Crystal	Space group	Case	Theory	Remark	Result
alpha-cristobalite SiO$_{2}$ (101) surface carrying 4.9 × 10¹⁴ single silanols/cm²	-	band of the torsion of OH bonded to Si (one mode per cell) at the reacting site before the step O-Hf(OMe)3* + H2S → O-Hf(OMe)2(SH)* + MeOH (earlier: Hf(OMe)4 monomer binds at O-H and loses OMe as MeOH), 1.6 nm² supercell	r2SCAN+rVV10	not checked against measurements	absolute IR intensity A per cell (E-field perpendicular to the surface) 6.1 km/mol
baddeleyite-type hafnium dioxide	-	complex formed by a Zr substitutional on Hf and a La substitutional on Hf, charge +1, spin 1, about C1 symmetry, nucleus: Zr with 7 O at 2.05 to 2.20 Å, part of the defect, 2.05 Å from the atom with the most spin	DD-PBE0 on HSE06 geometries	-	⁹¹Zr nuclear quadrupole coupling constant (NQCC) 11.2 MHz; Voronoi spin population of the atom -0.026 electrons
substitutional Ti on the Al site at the coincidence-site interface of Al-terminated θ-CuAl$_{2}$(001) and TiN(001)	-	areal solute density 1/0.72 nm⁻², commensurate 1:4 surface cells, θ = 0°, ε(TiN) = 0.3%, 0.3%	DFT (r2SCAN)	not checked against measurements; an idealized interface, with no sites tried inside the TiN	impurity segregation energy to the cleaved TiN face from substitutional solution in bulk CuAl$_{2}$ (negative favours segregation) 3.39 eV
gaseous SiMe3Br	-	name: bromotrimethylsilane	G0W0@ωB97X-D3(BJ)//ωB97X-D3(BJ)	-	ionization energy of occupied level 1, counted from the highest, degenerate levels grouped 10.3 eV; ionization energy of occupied level 2, counted from the highest, degenerate levels grouped 11.7 eV; ionization energy of occupied level 3, counted from the highest, degenerate levels grouped 11.7 eV; ionization energy of occupied level 4, counted from the highest, degenerate levels grouped 13.9 eV; ionization energy of occupied level 5, counted from the highest, degenerate levels grouped 14.3 eV; ionization energy of occupied level 6, counted from the highest, degenerate levels grouped 14.8 eV
aqueous cleavage of the Si-As bond of SiF3-AsH2 (a cluster model of arsenic-doped silicon) by HF	-	extra explicit waters: 3, etchant: 1 M, mechanism: associative	DLPNO-CCSD(T)/CBS//B3LYP-D4 plus ωB97M-V/SMD solvation	this method missed its lab check	ΔG‡(25 °C, largest rise from reactants or any earlier minimum) 59.1 kJ mol⁻¹; common logarithm of the transition-state theory (TST) rate per bond per second in 1 molar etchant at 25 °C 2.4
V_O–N complex near the a-Al$_{2}$O$_{3}$/β-Ga$_{2}$O$_{3}$($\bar{2}$01) interface	-	a-Al$_{2}$O$_{3}$ side of interface 2, d = 0.7 Å	HISS	one site in one model; a lower structure may be missing; not checked against measurements	energy gain on capture of a free N atom (positive if bound) without change of the charge state +2 1.15 eV
MgZnO$_{2}$	Pmc2$_{1}$	F substitutional on O, ordered alloy, lattice site 2a, coordination shell Mg ×2, Zn ×2 at avg. 1.98 Å	DD-RSH-CAM	-	distance between F and its nearest neighbor Mg in the +1 charge state 2.00 Å; off-centre displacement of the F atom at charge +1 0.13 Å
gaseous GaMe2(OMe)	-	name: methoxodimethylgallium	binary-encounter-Bethe (BEB) theory on G0W0 levels//ωB97X-D3(BJ)	not checked against measurements	position of the maximum in the electron ionisation cross-section 78 eV
MgO	Fm-3m	Hg on Mg's site, net spin 1 μB at charge -1 and 0 μB at charge -2	DFT (r2SCAN)	such energies were too low in their lab check	vertical photoionization energy for electron emission from charge state -2 1.73 eV; vertical emission energy for radiative capture of a hole by the defect in charge state -2 3.96 eV
interstitial H at the interfaces of SiO$_{2}$ on both polar surfaces of Al$_{0.25}$Ga$_{0.75}$N	-	2.6 Å into the Al0.25Ga0.75N from interface 2, the N face, (000-1), of Al0.25Ga0.75N against SiO2, bonded to 1 N at charge +1, bonded to 3 Al at charge -1, Fermi level at the VBM of Al0.25Ga0.75N, against H2 molecules	HISS	one site in one model; not checked against measurements	defect formation energy E$_{f}$ for q = +1 -2.02 eV
dissociation of adsorbed NH$_{3}$ into adsorbed NH$_{2}$ and H on NH-precovered Ir(211) (9.1 NH per nm²)	-	1.09 nm² surface supercell	RPBE//rev-vdW-DF2	-	activation energy from the adsorbed reactant 1.48 eV; apparent activation barrier, referenced to the gas-phase reactant 1.20 eV; difference in gas-referenced transition-state energy between the covered and clean surfaces (covered − clean) 1.16 eV
ZrSiO4	I41/amd	Nb on Zr's site	DD-RSH-CAM	less sure for a partly filled d or f shell; this method missed its lab check	trap level E$_{t}$ − E$_{v}$ (+/0) 4.44 eV; trap depth E$_{c}$ − E$_{t}$ (+/0) 3.55 eV
amorphous indium zinc oxide with an atomic In:Zn ratio of 5:1	-	Zn atom (bonded to 4 O; 3.72 Å from the defect) at interstitial H (charge -1; as H on metal; nearest metals In at 1.8 Å, In at 2.3 Å, In at 2.5 Å, In at 3.1 Å and In at 3.1 Å)	DFT (r2SCAN)	not checked against measurements; a learned potential made the glass; usually not the lowest form at this charge; includes a lasting rearrangement of the glass; without the cell's charged background, about 0.2 eV higher per unit of positive charge; with the core hole its sign may differ	initial-state contribution to the Zn 1s binding energy shift from the average over Zn atoms in the defect-free film -0.23 eV; Zn 1s binding energy shift in the initial-state approximation, relative to the same atom without the defect -0.15 eV
HZO	Pc	complex formed by a W substitutional on Hf and an Al substitutional on Zr, polar orthorhombic phase, Hf and Zr in alternate (001) planes, charge 0, spin 1/2, about C1 symmetry, nucleus: Al with 5 O at 1.81 to 2.06 Å, part of the defect, 3.86 Å from the atom with the most spin	hybrid DFT (HSE06)	the isotropic part lacks core polarization	principal ²⁷Al hyperfine coupling of smallest magnitude -0.13 MHz; principal ²⁷Al hyperfine coupling of second-largest magnitude -0.16 MHz; aluminum-27 A-tensor principal value with the largest magnitude 0.89 MHz
4H-silicon carbide	-	complex formed by a Sc substitutional on Si and a B substitutional on C, 4H polytype, charge -1, spin 1/2, on the hexagonal site of C and the quasi-cubic site of Si, about Cs symmetry, nucleus: Sc with 3 C at 2.11 to 2.15 Å and 1 B at 2.15 Å, part of the defect, 2.15 Å from the atom with the most spin	r2SCAN on HSE06 geometries	not checked against measurements	e²qQ/h of ⁴⁵Sc -15.7 MHz
niobium disilicide	P6$_{2}$22	vacancy-assisted Zr migration, occupying the Nb lattice site, associated with a missing Nb atom	RPBE on r2SCAN geometries	not checked against measurements; an upper bound; activation energies built on it missed their lab check	migration energy along [001] 4.65 eV; E$_{m}$ (3D), upper bound 4.87 eV; highest transition-state energy among the impurity hops, referenced to the ground-state impurity–vacancy complex 3.76 eV